LAK + Landauer transport predicts that O interstitial at the asymmetric Σ33 (-2 -13 5)/(-3 -3 2) grain boundary in bcc Mo (misorientation angle 33.6°) (site ranked 66 of 90 from the most stable by a learned potential, 0.72 solute atoms per nm²) (remark: the same calculation in r2SCAN missed its lab check on pure metals' clean boundaries) has a solute-induced increase in specific grain boundary resistance of 0.079 fΩ m², a RA of 0.966 fΩ m², an electron reflection coefficient R (mean), (-2 -13 5) side incidence of 53.4 %, an electron reflection coefficient R (mean), (-3 -3 2) side incidence of 52.9 % and a specific Landauer conductance (per unit area) of 0.5499 ×10¹⁵ S/m².

LAK on r²SCAN geometries predicts that an In atom (bonded to 5 O at 2.05 to 2.19 Å) in a-InZnO (In:Zn = 1:2) (defect-free, quenched sample 2) (remark: such values missed their lab check, which had only other elements; a learned potential made the glass) has a C_Q (e²qQ/h) of ¹¹⁵In of -69 MHz.

ωB97M-V//r²SCAN+rVV10 with a CCSD(T) cluster correction gives the reaction SiH2* → Si* + H2(g) (elimination from an adsorbed fragment; the group's H leaves with one of its own H atoms) bridging the two atoms of one dimer (Ge and Ge) on otherwise H-covered Si(001)-2×1, with its top layer of Ge (2.36 nm² cell) (remark: not checked against measurements) a ΔE_rxn (separated products) of 1.59 eV, a reaction energy to the adsorbed products, before desorption of 1.54 eV and an energy needed to release the adsorbed product into the gas phase of 0.04 eV.

transition-state theory on r²SCAN+rVV10 predicts that tetrakis(dimethylamido)hafnium adsorbed on a full inhibitor layer of aniline (bound by aniline → C6H6N* + ½ H2; 4.3 per nm²), less one molecule per cell, on bare NiAl(110) slab (0.92 nm² cell) (remark: not checked against measurements; crowded by its periodic images; with estimated vibrations) has an Arrhenius activation energy for molecular desorption (250 °C) of 0.72 eV, a log10(A_des / s⁻¹) for molecular desorption at 250 °C of 19.1, a 150 °C rate constant for desorption as the intact molecule, as log10(k/s⁻¹) of 10.5 and a 250 °C rate constant for desorption as the intact molecule, as log10(k/s⁻¹) of 12.2.